First-principles data

compound, symmetry, method, remark, "mixing enthalpy (reference states: Se and S, both in space group Pm-3m) [meV atom⁻¹]"
SeS3, Im-3m, r2SCAN+D4, doubtful: the cell and its end members may not have kept one structure, 3.452